Computed values

Formula & Space group & Method & Result \\
\hline
Cd3 Te4 Zn1 & P-4m2, tetragonal & LAK & theoretical band gap 1.43 eV \\
Al8 As4 P3 Sb1 & Pm, monoclinic & HSE06 hybrid DFT & mean distance from Al to its 4 nearest neighbours 2.454 Å \\